Calculated properties

r2SCAN meta-GGA run on a-In–Ga–Zn–O with cation ratio In:Ga:Zn = 5:1:6, 6 Ga atoms, defect-free, quenched sample 3 (remark: such values missed their lab check; a learned potential made the glass) finished: overall mean magnitude of the ⁷¹Ga NMR quadrupolar coupling C_Q = 17.7 MHz, site-averaged magnitude of the ⁷¹Ga NMR quadrupolar coupling C_Q (5 sites with 4 O in the first coordination shell) = 18.7 MHz
r2SCAN on r2SCAN+rVV10 geometries run on Mo(110), with half a layer of O in threefold hollows (2×1), surface Mo atom (bonded to H, O and 10 Mo; 1.1 Å below the adsorbate-free surface's top heavy atom) beside intact adsorbed SiHMe3, coverage 0.89 per nm² (remark: at best metastable, as a reacted form is lower) finished: initial-state Bader charge of Mo (no core hole) = 0.44 e, Bader charge on core-ionised Mo, counting the hole's positive charge = 0.00 e
r2SCAN + spin-orbit coupling run on ZrBe2 in P6/mmm, hexagonal (remark: not checked against measurements; the lattice has imaginary phonons at 295 K in one or more functionals) finished: specific Sharvin conductance, (0001) plane = 0.938 ×10¹⁵ S/m², specific Sharvin conductance, (10-10) plane = 0.639 ×10¹⁵ S/m², specific Sharvin conductance, (11-20) plane = 0.657 ×10¹⁵ S/m², specific Sharvin conductance, (10-11) plane = 0.833 ×10¹⁵ S/m², average Sharvin conductance per unit area over all plane orientations = 0.768 ×10¹⁵ S/m²
LAK on r2SCAN geometries run on amorphous indium gallium oxide with an atomic In:Ga ratio of 1:5, In atom (bonded to 5 O at 2.08 to 2.26 Å), defect-free, quenched sample 1 (remark: such values missed their lab check, which had only other elements; a learned potential made the glass) finished: C_Q(¹¹⁵In) = -300 MHz
r2SCAN+rVV10 run on free-standing Hf0.5Zr0.5O2 slab (parent phase: antipolar orthorhombic Pbca, orientation: (011), cation layers: 8), indexed on a 10.0 × 5.2 × 5.1 Å cell, Hf and Zr in alternate planes, bare (remark: not checked against measurements; the k-mesh can miss a band edge) finished: ionization energy (IE) on the side with the higher vacuum energy = 6.65 eV, IP (surface with the lower vacuum level) = 6.60 eV, depth of the conduction band minimum below the higher of the two surface vacuum levels = 2.40 eV, EEA on the low-vacuum-level side of the slab = 2.34 eV, theoretical VBM–CBM gap (counting any surface states) = 4.25 eV
LC-ωPBE-D3(BJ)/SMD//B3LYP-D4 run on the aqueous cleavage of the Si-O bond of SiF3-OSi(OH)3 (a cluster model of SiO2) by water (helped by F⁻), 3 further explicit waters, etchant at 1 mol/L, an alternative to the lowest path found, associative path (remark: this method missed its lab check) finished: largest free energy barrier at 25 °C measured from the reactants or any preceding minimum = 72.6 kJ/mol
r2SCAN meta-GGA run on Al3Sc in Pm-3m, cubic, freestanding (100) thin film (t = 0.61 nm), 3 atomic layers, both faces Al-terminated, with 6 O atoms/nm² adsorbed in an ordered layer on the top face (remark: not checked against measurements) finished: surface binding energy per adsorbed O atom with respect to ½ O2 (negative if favourable, not ZPE-corrected) = -4.03 eV
r2SCAN on HSE06 geometries run on diamond cubic Si in Fd-3m, cubic, Tc in an interstitial position (Tc_i), charge 0, spin 1/2, about D2d symmetry, nucleus: Si with 4 Si at 2.35 to 2.39 Å and 1 Tc at 2.74 Å, 2.74 Å from the atom with the most spin, mean of 4 alike (remark: sensitive to the k-mesh; the isotropic part lacks core polarization) finished: ²⁹Si Fermi contact term = 16.6 MHz, axial component b of the ²⁹Si hyperfine tensor (A∥ = a + 2b) = -0.71 MHz
r2SCAN+rVV10 run on Si30B8O72 model of borosilicate glass with four B for every 15 Si, reaction Si-O + HF → Si-F + H-O of one molecule with one Si-O bond, at one 1.63 Å bond picked as typical, with the attacked Si bonded to 4 O, and the leaving O to 2 Si at an angle of 124° to the bond, at the transition state (remark: the glass is a bond-switching model; the highest of 2 saddles) finished: Bader atomic charge Q of the attacked silicon centre = 3.26 e, leaving O Bader charge = -1.55 e, atoms-in-molecules (AIM) net charge of the molecule's fluorine = -0.80 e, Bader charge q(H) of the transferred atom = 0.68 e
rev-vdW-DF2 run on N2 adsorbed on bare θ-TaN(0001), ending in Ta, coverage 1.12 per nm², intact (remark: the surface is metastable, as it has a lower form) finished: shortest N-Ta bond length between adsorbate and surface = 2.13 Å
LAK run on interstitial O in a stack of amorphous Al2O3 between TaN(001) electrodes, 1.8 Å from the electrode's outer plane at interface 2, 8.0×10¹³ per cm² (remark: one site in one model; unstable Bader basins) finished: Bader electrons gained by the electrode from the defect = -0.42, Bader partial charge of O = -1.63 e
r2SCAN meta-GGA run on nonpolar layered hexagonal ZnO in which the layers are held flat and magnesium substitutes for 25% of all cations while occupying only alternate basal layers, stress-free, Zn36Mg12O48 cell (remark: not checked against measurements) finished: total energy difference with respect to the wurtzite phase = 70.3 meV per formula unit